Simulation summary

Formula; Space group; Theory; Result
LaNb7O19; P321; GW (G0W0 from r²SCAN); "calculated least direct gap 3.81 eV; quasiparticle weight at valence top 0.75; quasiparticle weight at conduction bottom 0.78; calculated band gap with spin-orbit coupling 3.64 eV; calculated least direct gap with spin-orbit coupling 3.81 eV"
Ba3ZnSn3; C2/m; DFT-r2SCAN; volume 35.2 Å³ per atom